CH$_{3}$C(CH)O on the Al-terminated (100) surface of NiAl; rev-vdW-DF2; shortest bond from adsorbate C to surface Al 2.05 Å; shortest bond from adsorbate O to surface Al 1.83 Å; longest C-H bond length within the adsorbate 1.10 Å; longest C-C bond length within the adsorbate 1.50 Å; C-O bond length within the adsorbate 1.31 Å